uncharged aqueous species [Cu(C7H4O3)(H2O)4], octahedral, doublet, ligand bound by 1 carboxyl O and 1 phenolic O; ligand, in any protonation state: salicylate
functional: ωB97M-V/SMD//B3LYP-D4 with no outer waters
Wiberg bond order from Cu to the ligand's phenolic O: 0.29
Wiberg bond order of the Cu–O(carboxyl) bond: 0.25
minimum Cu–water Wiberg bond order: 0.05
highest WBI among the Cu–H2O bonds: 0.14

InGaZnO4 [P2/m], V_{O} center, Ga and Zn ordered in rows, charge +2, on the O site with 1 Ga at 1.94 Å and 3 In at 2.21 to 2.23 Å, atom: Ga with 4 O at 1.83 to 1.89 Å, 5.1 Å from the defect
functional: HSE06 ΔSCF on r2SCAN geometries
remark: such values missed their lab check, which had only other elements
Ga 2p core-level shift relative to the perfect crystal: 0.88 eV